Calculated properties

According to HSE06, Ba₃Fe₃Si₂TaO₁₄ in P321 (FM configuration) has a maximum atom-resolved spin moment of 4.153 μ_B.